First-principles data

* MgTe2(100) (Pa-3) deposited on Si2N2O(110) (Cmc2_1): r2SCAN+rVV10 interfacial work of separation 1.22 J/m2, smallest cross-interface atomic separation 2.03 Å, potential step due to the interface dipole -0.507 eV
* SrNbO3(100) (Pnma) deposited on ZrRu(110) (Pm-3m): r2SCAN+rVV10 interfacial work of separation 2.65 J/m2, smallest cross-interface atomic separation 2.03 Å, contact potential across the interface -1.36 eV
* ZnS(10-10) (P6_3mc) [4H polytype] deposited on YInO3(11-20) (P6_3cm): r2SCAN+rVV10 interfacial work of separation 1.53 J/m2, smallest cross-interface atomic separation 1.94 Å, potential step due to the interface dipole 1.28 eV
* InF3(01-12) (R-3c) deposited on Ga2AsP(100) (P-4m2) [zincblende (110)]: r2SCAN+rVV10 interfacial work of separation 0.823 J/m2, smallest cross-interface atomic separation 1.90 Å, potential step due to the interface dipole 0.224 eV
* WSi2(110) (I4/mmm) deposited on MoSi2(110) (I4/mmm), coincidence cell 2: r2SCAN+rVV10 interfacial work of separation 5.33 J/m2, smallest cross-interface atomic separation 2.60 Å, contact potential across the interface 0.157 eV
* InTaO4(11-1) (P2/c) deposited on TaON(111) (P2_1/c), coincidence cell 2: r2SCAN+rVV10 interfacial work of separation 2.60 J/m2, smallest cross-interface atomic separation 1.99 Å, potential step due to the interface dipole 0.0474 eV
* ZrO2(101) (P4_2/nmc) deposited on Ba2Bi2O5(100) (P2_1/c): r2SCAN+rVV10 interfacial work of separation 1.06 J/m2, smallest cross-interface atomic separation 2.00 Å, potential step due to the interface dipole 1.24 eV
* MoTe2(001) (P2_1/m) deposited on Al5C3N(0001) (P6_3/mmc): r2SCAN+rVV10 (remark: this method failed a lab check: work of separation) interfacial work of separation 0.377 J/m2
* I41/amd Sn(110) on Fm-3m ThP(100): r2SCAN+rVV10 interfacial work of separation 1.20 J/m2, smallest cross-interface atomic separation 3.27 Å, contact potential across the interface 1.63 eV
* HfSiO4(110) (I4_1/amd) deposited on MgF2(100) (P4_2/mnm), coincidence cell 2: r2SCAN+rVV10 interfacial work of separation 2.06 J/m2, smallest cross-interface atomic separation 2.01 Å, potential step due to the interface dipole 0.429 eV
* RbF(100) (Fm-3m) deposited on PbTiO3(100) (Pm-3m): r2SCAN+rVV10 interfacial work of separation 1.64 J/m2, smallest cross-interface atomic separation 2.09 Å, potential step due to the interface dipole -2.47 eV
* InGaO3(0001) (P6_3/mmc) deposited on MgBr2(0001) (P-3m1): r2SCAN+rVV10 interfacial work of separation 0.192 J/m2, smallest cross-interface atomic separation 3.27 Å, potential step due to the interface dipole 0.165 eV